Calculated properties

r²SCAN run on AgYO2 (space group Pnma, orthorhombic) finished: EFG Vzz (Ag) = -19.5 ×10²¹ V/m², ηQ(Ag) = 0.14, EFG Vzz (Y) = 5.55 ×10²¹ V/m², ηQ(Y) = 0.99
r²SCAN+rVV10 run on C7H7BO3 (space group C2/c, monoclinic) finished: EFG Vzz (B) = 3.02 ×10²¹ V/m², ηQ(B) = 0.38, absolute value of the nuclear quadrupole coupling constant of boron = 2.97 MHz, highest nuclear quadrupole resonance frequency of boron = 1.52 MHz